DFT results

Within r²SCAN molecular dynamics, one impact of a neutral 25 eV Kr atom on fluorinated m-HfO2(-111) (18.3 F/nm²) (impinging normally, impact parameters 1.14 Å (F, 1.0 Å above the top) and 1.30 Å (Hf, 0.5 Å below the top), slab 0 K, at the peak-force instant for the projectile) (remark: one trajectory, not a mean) is found to have a projectile force F_proj of 20.1 eV/Å, a projectile–nearest Hf distance of 2.05 angstrom and a depth of the impinging particle referenced to the topmost atom of the host (positive downwards) of -0.80 angstrom.